PBEsol ΔSCF on r2SCAN+rVV10 geometries predicts that an O atom (in O2S; bonded to S) of reacted SO2 (inserted into a surface Si-O bond) on amorphous SiO2 with 4.1 OH groups/nm² (coverage 0.69 × 10¹⁴ cm⁻²) (remark: its lab check passed, but had no case like this; one small patch, and a learned potential made the glass; the surface is metastable, as it has a lower form; other products may be lower) has an O 1s binding energy (referenced to the vacuum level of the adsorbate-free surface, calibrated to one measured line) of 538.21 eV and an O 1s core-level shift with respect to the substrate line of 0.05 eV.